crystal; space group; case; expt.; functional; remark; γ_surf [J/m2]
Gd3LuGe4O14(10-17) surface; R-3m; -; -; r²SCAN; may be polar; 1.52
Zn2I5Cl(101) surface; Pmma; -; -; r²SCAN; may be polar; 0.08
CaZn3O4(100) surface; Pmn21; -; -; r²SCAN; -; 0.77
Sr2Br3F13; P-1; (-212) surface; -; r²SCAN; -; 0.12
Ga2Nb4O13(010) surface; C2/m; -; -; r²SCAN; -; 0.95
MgIn2Te4(0001) surface; R-3m; -; -; r2SCAN+rVV10; -; 0.12
TaC(10-12) surface; P63/mmc; -; TaC (phase not stated): mean surface energy 1.29 J/m² (1373 K); r²SCAN; -; 2.41
Pt3O4(100) surface; Pm-3n; -; -; r²SCAN; -; 1.48
MgMo2O7(100) surface; P21; -; -; r²SCAN; -; 0.37
Li2ZnBr4; Pnma; (011) surface; -; r2SCAN+rVV10; -; 0.22
Pa3C(010) surface; Immm; -; -; r2SCAN+rVV10; -; 1.83
ScGaTi2NbSbO12(110) surface; Cm; -; -; r²SCAN; -; 1.11
BeGaBO4(121) surface; I-4; -; -; r²SCAN; may be polar; 1.47
ScSbO4(102) surface; Pnc2; -; -; r²SCAN; -; 1.43
CsLiZn2Te3; P42/mmc; (111) surface; -; r2SCAN+rVV10; perhaps lowered by a distortion; 0.26
CoZnInGa(101) surface; P42nm; without spin polarization; -; r²SCAN; -; 1.17
Zr3SiO8(112) surface; I-42m; -; -; r²SCAN; -; 1.54
CdBeS2(110) surface; I-42d; -; -; r²SCAN; -; 0.54
CrFeNi2B4; Pmm2; (112) surface; -; r²SCAN; -; 2.45
Y2TeO6(01-11) surface; P321; -; -; r²SCAN; -; 1.37
galena (PbS); Fm-3m; (100) surface; -; r2SCAN+rVV10; -; 0.39
HfTaB4(10-12) surface; P6/mmm; -; -; r²SCAN; -; 2.28
GdBiFe2O6(010) surface; Pmn21; -; -; r²SCAN; -; 0.82
Li2SiSb; P4/mmm; (111) surface; -; r²SCAN; -; 0.43